DFT results

We ran RPBE on Zn diffusing along the (10-12)[1-210] STGB of hcp Ru (remark: the same calculation in r2SCAN missed its lab check; may depend on the cell's width) and found that its migration activation energy E_m of interstitial(cy) Zn parallel to [1-210] is 0.65 eV and its migration activation energy E_m of interstitial(cy) Zn parallel to [10-1-1] is 1.30 eV.